Simulation summary

(2,4-dimethylpentadienyl)(ethylcyclopentadienyl)ruthenium adsorbed on a full inhibitor layer of trimethoxy(propyl)silane (bound by Si(nPr)(OMe)3 + H* → SiC5H13O2* + CH4O; 2.8 per nm²) on amorphous SiO2 surface with an OH density of 4.1 nm⁻² (1.45 nm² cell) was studied in HSE06-D3(BJ)//r2SCAN+rVV10 (remark: not checked against measurements; one patch of a glass that a learned potential made; the slab has a lower form), where its molecular adsorption energy (negative if bound) equals -0.68 eV.